Simulation summary

Within MS1, a neutral boron antisite on the phosphorus site (site 1 of 6) in AlB<sub>7</sub>P<sub>6</sub>As<sub>2</sub> (P3m1) (supercell size: 48 atoms) is found to have a DOS within ~0.4 eV of E<sub>F</sub> of 0.071 states/eV per atom.

Within HSE, a (10-10)-oriented film of MgCd<sub>3</sub>Zn<sub>2</sub>S<sub>6</sub> (thickness ≈ 12 Å, indexed as {11-20} in the underlying hexagonal cell) is found to have a calculated band gap of 3.26 eV.

The (100) surface of ScPtPdZn (I-4m2) (6.1 Å film) was studied in PET-OMAD-S (machine-learned potential), where its surface energy equals 1.58 J/m².

Within r2SCAN+D3(BJ), arsenic at the silicon position (site 2 of 4) in HfTi<sub>4</sub>Mo<sub>3</sub>Si<sub>8</sub> (Pmm2) (1-in-16 replacement) is found to have a DOS within ~0.4 eV of E<sub>F</sub> of 0.539 states/eV per atom.

MnIrSn (F-43m) was studied in r2SCAN+rVV10, where its magnetic moment per atom equals 1.30 μB per atom.

Manganese at the iron position (next to 8 Fe) in Fe<sub>5</sub>Al (C2/m) (1-in-20 replacement) was studied in HSE, where its DOS within ~0.4 eV of E<sub>F</sub> equals 0.345 states/eV per atom, its spin polarisation in the vicinity of the Fermi level equals -30.80 %, its net magnetic moment of the simulation cell (spin only) equals 56.14 μB and its maximum atom-resolved spin moment equals 3.705 μB.

Within HISS, a neutral palladium vacancy (3-fold site) in Pd<sub>5</sub>S<sub>2</sub> (P-1) (supercell size: 28 atoms) is found to have a DOS within ~0.4 eV of E<sub>F</sub> of 0.343 states/eV per atom.

Within AM05, a neutral platinum vacancy in Hf<sub>2</sub>Pt<sub>3</sub>Ni<sub>3</sub> (P6<sub>3</sub>/mmc) (supercell size: 48 atoms) is found to have a DOS within ~0.4 eV of E<sub>F</sub> of 0.242 states/eV per atom.